compound  symmetry  system  method  remark  result
LiCaYBr₆  P3̄1c, trigonal  Br interstitial  r²SCAN+rVV10 with HSE06 band edges  -  zero phonon line (electron capture at charge 0) 3.15 eV; relaxation energy (electron capture at charge 0) 1.40 eV; mean phonon energy (electron capture at charge 0) 21 meV; lower bound on the Huang Rhys factor (electron capture at charge 0) 67.1; classical barrier to nonradiative capture (electron capture at charge 0) 0.55 eV; emission peak if radiative (electron capture at charge 0) 1.75 eV
C-type lutetium pyrosilicate  -  Zr replacing Lu  hybrid DFT (HSE06)  -  zero phonon line (hole capture at charge 0) 5.28 eV; relaxation energy (hole capture at charge 0) 1.09 eV; mean phonon energy (hole capture at charge 0) 82 meV; lower bound on the Huang Rhys factor (hole capture at charge 0) 13.3; classical barrier to nonradiative capture (hole capture at charge 0) 4.03 eV; emission peak if radiative (hole capture at charge 0) 4.19 eV
GaAl₂P₃  Cc, monoclinic  missing P atom, on the 4a site, fractional coordinates 0.37, 0.42, 0.13  r²SCAN with HSE06 band edges  further charges may be stable  zero phonon line (hole capture at charge 0) 1.43 eV; relaxation energy (hole capture at charge 0) 0.52 eV; mean phonon energy (hole capture at charge 0) 22 meV; lower bound on the Huang Rhys factor (hole capture at charge 0) 23.0; classical barrier to nonradiative capture (hole capture at charge 0) 0.41 eV; emission peak if radiative (hole capture at charge 0) 0.92 eV
B4 zinc oxide  -  Sb replacing Zn  r²SCAN with HSE06 band edges  further charges may be stable  zero phonon line (hole capture at charge +1) 1.32 eV; relaxation energy (hole capture at charge +1) 0.63 eV; mean phonon energy (hole capture at charge +1) 55 meV; lower bound on the Huang Rhys factor (hole capture at charge +1) 11.6; classical barrier to nonradiative capture (hole capture at charge +1) 0.19 eV; emission peak if radiative (hole capture at charge +1) 0.69 eV
Sb4Se3S3  Pmc21  Se on Sb's site, site 2b at 0.5 0.21 0.62  r²SCAN+rVV10 with HSE06 band edges  -  zero phonon line (electron capture at charge 0) 0.84 eV; relaxation energy (electron capture at charge 0) 0.60 eV; mean phonon energy (electron capture at charge 0) 12 meV; lower bound on the Huang Rhys factor (electron capture at charge 0) 50.4; classical barrier to nonradiative capture (electron capture at charge 0) 0.02 eV
ferroelectric orthorhombic zirconia  -  Ni in an interstitial position  r²SCAN with HSE06 band edges  further charges may be stable  zero phonon line (electron capture at charge +2) 3.01 eV; relaxation energy (electron capture at charge +2) 1.11 eV; emission peak if radiative (electron capture at charge +2) 1.90 eV; emission width at 300 K (electron capture at charge +2) 0.67 eV
Al₄GeO₈  C2/m, monoclinic  Cr replacing Al, 4i Wyckoff site with reduced coordinates (0.46, 0, 0.29)  r²SCAN with HSE06 band edges  -  zero phonon line (electron capture at charge +1) 3.14 eV; relaxation energy (electron capture at charge +1) 1.41 eV; mean phonon energy (electron capture at charge +1) 88 meV; lower bound on the Huang Rhys factor (electron capture at charge +1) 16.1; classical barrier to nonradiative capture (electron capture at charge +1) 0.53 eV; emission peak if radiative (electron capture at charge +1) 1.73 eV
Cd₈Te₇Se  F4̄3m, cubic  antisite Se on the Cd sublattice, at (0.13, 0.13, 0.13) on a 16e lattice site  hybrid DFT (HSE06)  further charges may be stable  zero phonon line (electron capture at charge +1) 1.12 eV; relaxation energy (electron capture at charge +1) 0.49 eV; mean phonon energy (electron capture at charge +1) 17 meV; lower bound on the Huang Rhys factor (electron capture at charge +1) 29.1; classical barrier to nonradiative capture (electron capture at charge +1) 0.20 eV; emission peak if radiative (electron capture at charge +1) 0.63 eV
zinc tetraphosphide  P4₁2₁2, tetragonal  S replacing P, 8b site (0.01, 0.9, 0.13)  r²SCAN with HSE06 band edges  -  zero phonon line (hole capture at charge -1) 0.98 eV; relaxation energy (hole capture at charge -1) 0.36 eV; mean phonon energy (hole capture at charge -1) 24 meV; lower bound on the Huang Rhys factor (hole capture at charge -1) 14.9; classical barrier to nonradiative capture (hole capture at charge -1) 0.26 eV; emission peak if radiative (hole capture at charge -1) 0.62 eV
B4 magnesium selenide  -  Ce replacing Mg  r²SCAN+rVV10 with HSE06 band edges  further charges may be stable  zero phonon line (hole capture at charge 0) 3.34 eV; relaxation energy (hole capture at charge 0) 0.33 eV; mean phonon energy (hole capture at charge 0) 29 meV; lower bound on the Huang Rhys factor (hole capture at charge 0) 11.6; classical barrier to nonradiative capture (hole capture at charge 0) 6.82 eV; emission peak if radiative (hole capture at charge 0) 3.01 eV
titanium trisulfide  P2₁/m, monoclinic  N replacing S, at (0.62, 0.25, 0.83) on a 2e lattice site  r²SCAN+rVV10 with HSE06 band edges  -  zero phonon line (electron capture at charge 0) 0.61 eV; relaxation energy (electron capture at charge 0) 0.31 eV; mean phonon energy (electron capture at charge 0) 42 meV; lower bound on the Huang Rhys factor (electron capture at charge 0) 7.3; classical barrier to nonradiative capture (electron capture at charge 0) 0.08 eV
SrGaAlS₄  P4/nbm, tetragonal  missing Ga atom  r²SCAN with HSE06 band edges  further charges may be stable  zero phonon line (hole capture at charge 0) 2.04 eV; relaxation energy (hole capture at charge 0) 1.75 eV; mean phonon energy (hole capture at charge 0) 13 meV; lower bound on the Huang Rhys factor (hole capture at charge 0) 139.6; classical barrier to nonradiative capture (hole capture at charge 0) 0.01 eV